Computed values

Within HSE06 ΔSCF, a Si atom (bonded to 4 Si at 2.38 to 2.48 Å; 1.4 Å from the defect's centre; 0.4 Å into the Si from the interface) at an O vacancy (charge 0; 1.0 Å into the amorphous SiO2 from the interface) in a stack of Si(111)–SiO<sub>2</sub> interface (remark: atoms' shifts narrowly missed their lab check; one small model of the interface; the frozen core made Si's shifts 12% too large in test molecules) is found to have a core-level Si 2p binding-energy shift (relative to the mean line inside the Si without the defect) of 0.32 eV.
A Si atom (bonded to 4 Si at 2.35 to 2.42 Å; 1.3 Å from the defect's centre; 0.5 Å into the Si0.75Ge0.25 from the interface) at an O vacancy (charge 0; 0.6 Å into the amorphous SiO2 from the interface) in a stack of SiO<sub>2</sub>/Si<sub>0.75</sub>Ge<sub>0.25</sub>(110) strained to Si was studied in PBEsol ΔSCF on HSE06 geometries (remark: atoms' shifts narrowly missed their lab check; one small model of the interface; the frozen core made Si's shifts 12% too large in test molecules), where its core-level Si 2p binding-energy shift (relative to the same atom without the defect) equals -0.57 eV, its initial-state part of the Si 2p shift (relative to the same atom without the defect) equals -0.34 eV and its final-state (screening) part of the Si 2p shift (relative to the same atom without the defect) equals -0.23 eV.
Within PBEsol ΔSCF on r2SCAN geometries, V<sub>O</sub>-Si<sub>Y</sub> in cubic yttria (Ia-3) (charge +1, on the Y site with 6 O at 2.25 to 2.33 Å, atom: Si with 3 O at 1.73 to 1.74 Å, part of the defect) (remark: such values missed their lab check; the frozen core may make Si's shifts 10 to 20% too large) is found to have a core-level Si 2p binding-energy shift (relative to Si on Y's site at charge +1) of -1.29 eV.
Within PBEsol ΔSCF on HSE06 geometries, a Si atom (bonded to 1 O at 1.62 Å and 3 N at 1.73 to 1.79 Å; bonded to the added O; 3.1 Å into the amorphous Si3N4 from the interface) at interstitial O (charge 0; 2.9 Å into the amorphous Si3N4 from the interface) in a stack of SiO<sub>2</sub> with an underlying Si<sub>3</sub>N<sub>4</sub> layer (remark: atoms' shifts narrowly missed their lab check; one small model of the interface; atoms move off their sites; the frozen core made Si's shifts 12% too large in test molecules) is found to have a core-level Si 2p binding-energy shift (relative to the mean line inside the amorphous Si3N4 without the defect) of 0.62 eV, an initial-state part of the Si 2p shift (relative to the mean line inside the amorphous Si3N4 without the defect) of 0.46 eV and a final-state (screening) part of the Si 2p shift (relative to the mean line inside the amorphous Si3N4 without the defect) of 0.16 eV.
Within r2SCAN ΔSCF on HSE06 geometries, a Si atom (bonded to 4 O at 1.60 to 1.63 Å; 3.9 Å from the defect's centre; 1.7 Å into the amorphous SiO2 from the SiO2/HfO2 interface nearest the channel's upper face) at interstitial O (charge 0; 1.1 Å into the amorphous SiO2 from the Si/SiO2 interface at the channel's upper face) in a stack of HfO<sub>2</sub>/SiO<sub>2</sub>/(001) Si heterostructure (remark: atoms' shifts narrowly missed their lab check; one small model of the interface; atoms move off their sites; the frozen core made Si's shifts 12% too large in test molecules) is found to have a core-level Si 2p binding-energy shift (relative to the same atom without the defect) of -0.05 eV.
Within HSE06 ΔSCF, a Si atom (bonded to 2 O at 1.63 Å and 2 N at 1.71 to 1.78 Å; bonded to the added O; 4.1 Å into the amorphous Si4O5N2 from the interface) at a Si dangling bond (backed by two N and one O) with added OH (charge 0; 4.2 Å into the amorphous Si4O5N2 from the interface) in a stack of Si4O5N2 on Si(001) (remark: atoms' shifts narrowly missed their lab check; one small model of the interface; the frozen core made Si's shifts 12% too large in test molecules; includes this model's interface dipole) is found to have a core-level Si 2p binding-energy shift (relative to the mean line inside the Si without the defect) of 3.47 eV.
Si<sub>B</sub>-O<sub>N</sub> in c-boron nitride (charge 0, atom: Si with 1 O at 1.68 Å, 3 N at 1.73 to 1.91 Å and 1 B at 2.05 Å, part of the defect) was studied in PBEsol ΔSCF on r2SCAN geometries (remark: such values missed their lab check; the frozen core may make Si's shifts 10 to 20% too large), where its core-level Si 2p binding-energy shift (relative to Si on B's site at charge +1) equals -1.70 eV.
Within PBEsol ΔSCF on HSE06 geometries, a Si atom (bonded to 2 O at 1.62 to 1.63 Å and 2 Ge at 2.36 Å; bonded to the added O; 0.4 Å into the Si0.75Ge0.25 from the Si0.75Ge0.25/SiO2 interface at the channel's lower face) at a Si dangling bond (backed by two Ge and one O) with added OH (charge 0; 0.4 Å into the amorphous SiO2 from the Si0.75Ge0.25/SiO2 interface at the channel's lower face) in a stack of HfO<sub>2</sub>/SiO<sub>2</sub>/strained-Si<sub>0.75</sub>Ge<sub>0.25</sub>(001) stack (Si in-plane lattice parameter) (remark: atoms' shifts narrowly missed their lab check; one small model of the interface; the alloy is an ordered stand-in; the frozen core made Si's shifts 12% too large in test molecules) is found to have a core-level Si 2p binding-energy shift (relative to the same atom without the defect) of 0.45 eV, an initial-state part of the Si 2p shift (relative to the same atom without the defect) of 0.30 eV and a final-state (screening) part of the Si 2p shift (relative to the same atom without the defect) of 0.15 eV.
Within PBEsol ΔSCF on HSE06 geometries, a Si atom (bonded to 1 Cl at 2.14 Å and 3 Si at 2.31 to 2.41 Å; bonded to the added Cl; 1.0 Å into the Si from the interface) at a Si dangling bond (backed by three Si) with added Cl (charge 0; at the interface) in a stack of Si(001)–HfO<sub>2</sub> interface (remark: atoms' shifts narrowly missed their lab check; one small model of the interface; the frozen core made Si's shifts 12% too large in test molecules) is found to have a core-level Si 2p binding-energy shift (relative to the same atom without the defect) of 0.41 eV, an initial-state part of the Si 2p shift (relative to the same atom without the defect) of 0.40 eV and a final-state (screening) part of the Si 2p shift (relative to the same atom without the defect) of 0.01 eV.
A Si atom (bonded to 3 O at 1.59 to 1.61 Å and 1 F at 1.63 Å; bonded to the added F; 1.3 Å into the amorphous SiO2 from the interface) at an O vacancy with added 2 F (charge 0; 0.5 Å into the amorphous HfO2 from the interface) in a stack of a-HfO<sub>2</sub> on a-SiO<sub>2</sub> was studied in PBEsol ΔSCF on HSE06 geometries (remark: atoms' shifts narrowly missed their lab check; one small model of the interface; includes a wider rearrangement of the stack; the frozen core made Si's shifts 12% too large in test molecules), where its core-level Si 2p binding-energy shift (relative to the mean line inside the amorphous SiO2 without the defect) equals 0.82 eV, its initial-state part of the Si 2p shift (relative to the mean line inside the amorphous SiO2 without the defect) equals 0.88 eV and its final-state (screening) part of the Si 2p shift (relative to the mean line inside the amorphous SiO2 without the defect) equals -0.06 eV.
A Si atom (bonded to 3 C at 1.89 to 1.94 Å and 1 Si at 2.43 Å; 1.5 Å from the defect's centre; 0.7 Å into the 4H-SiC from the interface) at an O vacancy (charge 0; 0.6 Å into the amorphous SiO2 from the interface) in a stack of heterostructure of SiO<sub>2</sub> on 4H-SiC with (11-20) substrate orientation was studied in HSE06 ΔSCF (remark: atoms' shifts narrowly missed their lab check; one small model of the interface; the frozen core made Si's shifts 12% too large in test molecules), where its core-level Si 2p binding-energy shift (relative to the same atom without the defect) equals -0.62 eV.
Within r2SCAN ΔSCF, Si<sub>Ga</sub>-Si<sub>Ga</sub> in cubic gallium phosphide (charge 0, atom: Si with 3 P at 2.25 to 2.26 Å and 1 Si at 2.54 Å, part of the defect) (remark: such values missed their lab check; one k-point can split like atoms by about 0.3 eV; the frozen core may make Si's shifts 10 to 20% too large) is found to have a core-level Si 2p binding-energy shift (relative to Si on Ga's site at charge +1) of -1.38 eV, an initial-state part of the Si 2p shift (relative to Si on Ga's site at charge +1) of -1.20 eV and a final-state (screening) part of the Si 2p shift (relative to Si on Ga's site at charge +1) of -0.18 eV.